Within PBE0-D3(BJ)/SMD//B3LYP-D4, the aqueous-phase F⁻ + SiH3-SiH3 step cleaving the Si-Si bond (cluster representation of silicon) (2 further explicit waters, etchant at 1 mol/L, associative path) (remark: this method missed its lab check; the change with temperature is unreliable; rough, as its top isn't a saddle) is found to have a log10 of the per-bond transition state theory rate in s⁻¹ at 80 °C in 1 M etchant of -0.6.
Within HSE06 hybrid DFT, substrate-free 1L 1T-ZrSe2 containing an intralayer H interstitial (remark: the same atoms are lower as another defect; such values missed their lab check) is found to have a (1-/1+) CTL above the VBM of 0.53 eV, a (1-/1+) CTL below the CBM of 0.68 eV and a vacuum-referenced (+1/-1) charge transition level of -5.65 eV.
Within PBE0-D3(BJ)/SMD//B3LYP-D4, the aqueous cleavage of the Si-C bond of SiF3-CH2Si(OH)3 (a cluster model of SiC or SiCO) by F⁻ (3 further explicit waters, etchant at 1 mol/L, associative path) (remark: this method missed its lab check) is found to have a maximum Gibbs energy rise from the reactants or any on- or off-path minimum to a later transition state at 25 °C of 117.9 kJ/mol and a log10 of the per-bond transition state theory rate in s⁻¹ at 25 °C in 1 M etchant of -7.9.
Within DD-PBE0 on HSE06 geometries, a pair made of Cu at an interstitial site and a Si atom occupying a Hf lattice site in monoclinic HfO2 (P2_1/c) (charge +2, spin 1/2, about C1 symmetry, nucleus: O with 1 Cu at 1.95 Å and 3 Hf at 2.13 to 2.27 Å, 1.95 Å from the atom with the most spin) is found to have a ¹⁷O isotropic hyperfine coupling constant of -35.0 MHz, an anisotropic ¹⁷O hyperfine coupling constant b (A∥ = a + 2b) of -14.8 MHz, a ¹⁷O quadrupolar coupling constant CQ of -3.32 MHz and a N↑ − N↓ in the atom's Voronoi cell of 0.081 electrons.
Within transition-state theory on r2SCAN+rVV10, the reaction S-S + HBr → S-Br + H-S of one molecule with one S-S bond in amorphous GeS2 (at one 2.06 Å bond picked for a low product, with the attacked S bonded to 1 S and 1 Ge, and the leaving S to 1 S and 1 Ge at an angle of 114° to the bond) (remark: not checked against measurements; a learned potential made the glass; no tunnelling or back reaction) is found to have a log10 of the attempt frequency in s⁻¹ at 25 °C, including the zero-point energy factor of 10.5, a log₁₀ k (k in s⁻¹, from the reactant complex, 400 °C) of -2.5, a log10 per-bond rate (s⁻¹, equilibrated with 1 bar of gas, 400 °C) of -4.8, a log10 of the attempt frequency in s⁻¹ at 400 °C, including the zero-point energy factor of 10.7, a log₁₀ k (k in s⁻¹, from the reactant complex, 900 °C) of 3.1 and a log10 per-bond rate (s⁻¹, equilibrated with 1 bar of gas, 900 °C) of -0.4.
The reaction O-H* + WF6 → O-WF5* + HF (first ligand exchange) on β-Si3N4(0001) with 6.0 OH and 6.0 NH per nm² (1.50 nm² cell) was studied in r2SCAN+rVV10 (remark: charges from the smooth valence density), where its net Bader charge of the reacting H at the TS equals 0.70 e, its net Bader charge of the reacting W at the TS equals 3.37 e and its net Bader charge of the reacting F at the TS equals -0.74 e.
Within r2SCAN-D4/SMD//B3LYP-D4, the Si-Si bond rupture of SiH2-Si under attack by HF2⁻ (with NH4⁺) in aqueous solution, on an edge of a ten-atom cage of silicon with H caps, as on a (100) face (cluster model) (3 further explicit waters, etchant at 1 mol/L, its parts already together, associative path) (remark: this method missed its lab check; the change with temperature is unreliable; rough, as its top isn't a saddle; B3LYP-D4 and ωB97M-V disagree, so the saddle may be misplaced) is found to have a per-bond log10 TST rate (rate in s⁻¹) for 1 M preassociated etchant at T = 80 °C of -4.5.
Within optB86b-vdW on r2SCAN geometries, Ir diffusion via vacancies in cubic NZr (Fm-3m) (on Zr's site, paired with a vacancy of Zr) (remark: not checked against measurements; activation energies built on it missed their lab check) is found to have an Em (3D) of 2.62 eV and a peak energy of the highest impurity–vacancy exchange step, measured from the most strongly bound impurity–vacancy pair of 2.62 eV.
One NH3 molecule in Si-rich a-SiN:H with 13 at.% H (Si52N56H16 model) (at one cell's lowest site, centred 2.31 Å from the nearest atom of the undisturbed glass, closest contact N to Si 1.99 Å) was studied in PBE0-D3(BJ) on r2SCAN+rVV10 geometries (remark: not checked against measurements; the glass is a bond-switching model; for the intact gas, which may also react with the glass), where its solution energy (relative to the free gas, negative if bound) equals -1.00 eV.
Within rev-vdW-DF2, interstitial boron just below the rhodium (100) surface (1.7 B atoms/nm², most stable site up to 2.15 Å deep) (remark: this method missed its lab check on pure metals) is found to have a formation energy of absorbed B from gas-phase BH3 with 3/2 H2(g) as by-product (negative means exothermic) of -1.25 eV and an energy relative to the adsorbed state B* of 1.09 eV.
NiCl adsorbed on Ni/Si-terminated NiSi(111) precovered with 2.6 Si per nm² (1.16 nm² cell) was studied in optB88-vdW//rev-vdW-DF2 (remark: the same calculation in rev-vdW-DF2 missed its lab check on clean surfaces), where its energy of formation from Ni(s), HCl(g) and H2(g) equals -1.57 eV and its ΔΔE_ads vs. clean surface (positive = weaker binding) equals 0.34 eV.
Zn2SnO4 (P4122) doped with 1.5×10^21 cm^-3 Sb on Zn sites (6.25% substitution) (periodic array of neutral dopants, site beside 4 O, at the undoped r2SCAN lattice, site symmetry 2, no spin-orbit coupling) was studied in LAK on r2SCAN geometries (remark: not checked against measurements), where its Fermi level position above the conduction band edge of the undoped host in the rigid-band approximation (RBA) at the same electron count equals 1.361 eV and its DOS at the Fermi level in the rigid-band approximation (undoped host, same electron density) equals 2.2e+21 per eV per cm³.
Within optB88-vdW//rev-vdW-DF2, the reaction H2O* → OH* + H* on Mo(110) precovered with 1.8 CH2CHCHCH2 per nm² (1.12 nm² cell) (remark: not checked against measurements; the layer has a lower arrangement that the search missed) is found to have a reaction energy with each species adsorbed separately of -1.52 eV.
the transition state in the aqueous cleavage of the Si-O bond of Si(C2H5)(CH3)2-OSiH3 (a cluster model of a silylated oxide or low-k film) by water (helped by H3PO4) (3 further explicit waters, etchant at 1 mol/L, direct path with no adduct; at this point: Si-O forms, Si-O breaks and 2 H transfers) was studied in ωB97M-V/SMD//B3LYP-D4, where its Wiberg bond index of the Si–O bond to the leaving group equals 0.20, its intrinsic atomic orbital partial charge on the central silicon atom equals 1.50 e, its IAO atomic charge on the departing O atom equals -0.88 e and its WBI(Si–O, forming) equals 0.43.
Within PBEsol ΔSCF on r2SCAN geometries, a pair made of F at an interstitial site and a Li atom occupying a Ga lattice site in wurtzite GaN (charge -1, atom: F with 1 N at 1.49 Å and 1 Li at 1.75 Å, part of the defect) (remark: such values missed their lab check, which had only other elements) is found to have a F 1s core-level shift with respect to F_N in the +2 charge state of -1.52 eV.
Within r2SCAN+rVV10, the band of the antisymmetric Si-H stretch of SiH3 bonded to Ge (4 modes per cell) at the reacting site after the step Si2H6(g) → SiH3* + SiH3* (at neighbouring atoms of two dimers in one row (bare Ge and bare Ge)) on otherwise hydrogen-saturated 2×1 silicon (001) surface (2.4 nm² cell) (remark: not checked against measurements; the product may have lower forms) is found to have an infrared band strength per cell for out-of-plane polarisation of 23 km/mol.
A pair made of a vanadium atom occupying a Si lattice site and a F atom occupying a C lattice site in 4H-CSi (4H polytype, charge +3, spin 1/2, on the quasi-cubic site of C and the quasi-cubic site of Si, about C1 symmetry, nucleus: Si with 4 C at 1.85 to 1.94 Å and 1 V at 2.62 Å, 2.62 Å from the atom with the most spin) was studied in DD-PBE0 on HSE06 geometries, where its N↑ − N↓ in the atom's Voronoi cell equals 0.018 electrons.
Within r2SCAN+rVV10//rev-vdW-DF2, SiH2I2 adsorbate on Mo5Si3(110), Si-terminated (remark: the same calculation in rev-vdW-DF2 missed its lab check; some starts fell apart, so it may be short-lived) is found to have an adsorption energy (negative values indicate binding) of -2.10 eV and a formation energy referenced to gas-phase HI, SiH4 and H2 of -3.51 eV.
Within harmonic transition-state theory on r2SCAN+rVV10//rev-vdW-DF2, HCOOH(ads) → CHOH(ads) + O(ads) on chd-precovered (1.2 nm⁻²) Ru(10-15) (1.69 nm² cell, chd: 1,3-cyclohexadiene) (remark: the same calculation in rev-vdW-DF2 missed its lab check on clean surfaces' barriers; any barrier to entering the layer is left out) is found to have a log10 of the reactive sticking probability at 300 °C, assuming no blocking by the layer of 0.0.
Cobalt impurity atoms dissolved in cubic CZr (Fm-3m) (rich limits set by the pure elements or spontaneous vacancies, ignoring other compounds) was studied in PBEsol on r2SCAN geometries (remark: not checked against measurements), where its Zr-rich equilibrium activation enthalpy of interstitial diffusion, with its most stable site as the zero of energy equals 2.20 eV and its C-rich equilibrium activation enthalpy of interstitial diffusion, with its most stable site as the zero of energy equals 1.87 eV.
Within HSE06 ΔSCF, an In atom (bonded to 5 O at 1.98 to 2.42 Å; 4.8 Å from the defect's centre; 0.6 Å into the amorphous SiO2 from the interface) at an O vacancy with added S (charge +6; 2.8 Å into the amorphous InGaZnO4 from the interface) in a stack of amorphous SiO2/amorphous InGaZnO4 heterostructure (remark: atoms' shifts narrowly missed their lab check; one small model of the interface; includes a wider rearrangement of the stack; an unsure alignment; atoms move off their sites; the passivant doesn't stay bonded at the defect; includes this model's interface dipole) is found to have an In 3d chemical shift from the average binding energy in the bulk-like region of the amorphous InGaZnO4 in the absence of the defect of 1.37 eV.
The reaction O-AlMe(OiPr)* + NH2 → O-AlMe(OCMe2)* + NH3 (hydrogen abstraction by a radical; following O-H* + AlMe2(OiPr) → O-AlMe(OiPr)* + CH4; the grafted Al is bonded to one O and one OH of the surface) on α-cristobalite SiO2(101) surface with 4.9 single silanol groups/nm² (1.63 nm² cell) was studied in rev-vdW-DF2//r2SCAN+rVV10 (remark: not checked against measurements; depends by tenths of an eV on whether the radical is hydrogen-bonded; depends on whether the radical takes a hydrogen bond; the saddle may be that of another motion), where its intrinsic activation energy (adsorbed state to transition state) equals 0.09 eV and its transition state energy ETS referenced to the non-interacting reactants equals -0.68 eV.
A pair made of the N self-interstitial and a B atom occupying an Al lattice site in w-AlN (charge -1, Cs symmetry, local vibrational mode: the 2nd highest of 3) was studied in HSE06 at r2SCAN's lattice, where its harmonic vibrational frequency equals 1004 1/cm.
Within LAK with a full core hole on r2SCAN geometries, an O atom (neighbours In at 2.11 Å (which has 5 O), In at 2.20 Å (6 O), In at 2.24 Å (6 O), In at 2.27 Å (6 O)) in amorphous In-Ga-Zn oxide (In:Ga:Zn = 10:1:1) (defect-free, quenched sample 5, 1 eV broadening, energy scale calibrated to ZnO's measured peak) (remark: such values missed their lab check; a learned potential made the glass) is found to have an O K-edge onset energy (σ = 0.25 Mb) of 531.71 eV, an absorption-weighted mean photon energy ⟨E⟩ at the O K edge from 528 to 548 eV of 538.26 eV, an energy of the 1st of 3 peaks in the oxygen K-edge X-ray absorption spectrum of 533.3 eV, an energy of the 2nd of 3 peaks in the O K-edge XANES of 535.1 eV and an O K-edge XANES peak position (peak 3 of 3) of 536.9 eV.